Crystal & Space group & System & Functional & Remark & Result & measured \\
\hline
GeFCl & P4/nmm, #129 & - & DFT (LDA) & - & harmonic average of the effective mass of holes over crystal directions 0.660 m₀ & - \\
WMoS4 & P-6m2 & +3% biaxial strain in the (0001) plane, other dimensions held & GFN1-xTB (tight binding) & doubtful: it relaxed to a cell whose proportions differ from the given one's by over 8% & harmonic average of the effective mass of holes over crystal directions 0.687 m₀; ΔE vs. the undeformed cell 20.11 meV atom⁻¹; mean biaxial stress (tension positive) 5.858 GPa & - \\
Zr3Si3N8 & R-3m & - & DFT-PBEsol & - & harmonic average of the effective mass of holes over crystal directions 0.631 m₀ & - \\
SnSi$_9$ & I$\bar{4}$, #82 & - & DFT-PBE & - & harmonic average of the effective mass of holes over crystal directions 0.209 m₀; VRH shear modulus G 56.45 GPa; E$_{VRH}$ 137.5 GPa; elastic constant C$_{11}$ 147.0 GPa; elastic constant C$_{12}$ 43.46 GPa & - \\
Sc$_5$In$_2$N$_7$ & R$\bar{3}$m, #166 & - & WC & - & harmonic average of the effective mass of holes over crystal directions 0.403 m₀ & - \\
SrAl$_2$HfO$_6$ & R32, #155 & - & revPBE & doubtful & harmonic average of the effective mass of holes over crystal directions 1.977 m₀ & - \\
Mo$_2$SSe$_3$ & P$\bar{6}$m2, #187 & -1.5% biaxial strain in the (0001) plane & GFN1-xTB (tight binding) & doubtful: it relaxed to a cell whose proportions differ from the given one's by over 8% & harmonic average of the effective mass of holes over crystal directions 1.544 m₀; ΔE vs. the undeformed cell 4.371 meV atom⁻¹; mean biaxial stress (tension positive) -2.474 GPa & - \\
InGaAlP3 & Cm & - & DFT-PBEsol & - & harmonic average of the effective mass of holes over crystal directions 0.242 m₀; VRH shear modulus G 42.49 GPa; E$_{VRH}$ 108.1 GPa; Poisson's ratio (Voigt–Reuss–Hill average) 0.272; Vickers hardness (empirical model) 6.416 GPa & - \\
HfSnS2Se2 & P3m1 & - & PBE+D3(BJ) & - & harmonic average of the effective mass of holes over crystal directions 0.326 m₀ & - \\
hexagonal MoTe$_2$ & - & - & rev-vdW-DF2 & - & harmonic average of the effective mass of holes over crystal directions 1.500 m₀ & - \\
MgZnO$_2$ & R3m, #160 & +2.4% biaxial strain in the (0001) plane, other dimensions held & r2SCAN+D3(BJ)-ATM & doubtful & harmonic average of the effective mass of holes over crystal directions 0.784 m₀ & - \\
AgAsBr4 & C2/m & - & PBE+D3(BJ) & doubtful & harmonic average of the effective mass of holes over crystal directions 1.591 m₀ & - \\
InGaO$_3$ & R32, #155 & +2.4% biaxial strain in the (0001) plane, other dimensions held & DFT-PBE & doubtful & harmonic average of the effective mass of holes over crystal directions 2.350 m₀; ΔE vs. the undeformed cell 16.69 meV atom⁻¹ & - \\
Na2CO3 & C2/m & +1.5% biaxial strain in the (001) plane & DFT-r2SCAN & doubtful & harmonic average of the effective mass of holes over crystal directions 3.306 m₀ & - \\
SrGeCO & P3m1, #156 & - & SCAN & - & harmonic average of the effective mass of holes over crystal directions 1.849 m₀ & - \\
RuO$_4$ & C2/c, #15 & +0.8% uniaxial strain along [001] & r2SCAN+D3(BJ) & doubtful & harmonic average of the effective mass of holes over crystal directions 4.492 m₀ & - \\
GeSiO$_4$ & P2$_1$, #4 & +3% biaxial strain in the (001) plane, other dimensions held & DFT-PBEsol & - & harmonic average of the effective mass of holes over crystal directions 2.511 m₀ & - \\
HfSSe & P3m1, #156 & +1.5% biaxial strain in the (0001) plane & PBE+D3(BJ) & - & harmonic average of the effective mass of holes over crystal directions 0.270 m₀; ΔE vs. the undeformed cell 4.705 meV atom⁻¹; mean biaxial stress (tension positive) 2.218 GPa & - \\
ZrSSe & - & nanosheet, +2% biaxial strain in its plane & optB88-vdW & - & harmonic average of the effective mass of holes over crystal directions 0.223 m₀; ΔE vs. the undeformed cell 8.153 meV atom⁻¹; average in-plane stress (tensile positive) 1.595 N/m & - \\
chalcopyrite ZnGeP2 & I-42d & +1.5% uniaxial strain along [001] & WC & - & harmonic average of the effective mass of holes over crystal directions 0.182 m₀; ΔE vs. the undeformed cell 1.264 meV atom⁻¹; tension-positive uniaxial stress 1.404 GPa & unstrained ZnGeP2 (I-42d): hole mass = 0.5 m_e (260 to 430 K, transport) \\
Sr$_2$ZrHfO$_6$ & Pmm2, #25 & - & DFT-PBEsol & doubtful & harmonic average of the effective mass of holes over crystal directions 1.367 m₀ & - \\
PbSrNF & R3m, #160 & - & DFT-PBE & - & harmonic average of the effective mass of holes over crystal directions 1.930 m₀ & - \\
Si$_3$Ge$_2$Sn & Imm2, #44 & - & DFT-r2SCAN & doubtful: the gap is so narrow that the bands may be inverted & harmonic average of the effective mass of holes over crystal directions 0.128 m₀ & - \\
Li$_2$TaNbO$_6$ & R3, #146 & +1% biaxial strain in the (0001) plane & GLLB-SC & - & harmonic average of the effective mass of holes over crystal directions 2.702 m₀ & - \\
Ba2TiSnO6 & P4/mmm & - & DFT-PBEsol & doubtful & harmonic average of the effective mass of holes over crystal directions 1.154 m₀ & - \\
HfS$_2$ & - & nanosheet, +0.75% biaxial strain in its plane & DFT-PBEsol & - & harmonic average of the effective mass of holes over crystal directions 0.242 m₀; ΔE vs. the undeformed cell 0.830 meV atom⁻¹; average in-plane stress (tensile positive) 0.723 N/m & - \\
HfO$_2$ & Pca2$_1$, #29 & +1.6% uniaxial strain along [010], other dimensions held & DFT-PBEsol & - & harmonic average of the effective mass of holes over crystal directions 1.808 m₀; ΔE vs. the undeformed cell 3.308 meV atom⁻¹; tension-positive uniaxial stress 6.550 GPa & - \\
Pb$_4$SSe$_3$ & Pmmm, #47 & - & DFT-PBE & doubtful & harmonic average of the effective mass of holes over crystal directions 0.127 m₀ & - \\
paraelectric LiNbO$_3$ & - & - & DFT-PBEsol & - & harmonic average of the effective mass of holes over crystal directions 1.803 m₀ & - \\
KLaTi2O6 & Fm-3m & - & mBJ & doubtful & harmonic average of the effective mass of holes over crystal directions 1.460 m₀ & - \\
K2Na2GeSe4 & Fddd & - & DFT-PBE & - & harmonic average of the effective mass of holes over crystal directions 0.989 m₀ & - \\
MoW$_3$S$_8$ & Imm2, #44 & +1.6% biaxial strain in the (001) plane & optB88-vdW & - & harmonic average of the effective mass of holes over crystal directions 0.680 m₀ & - \\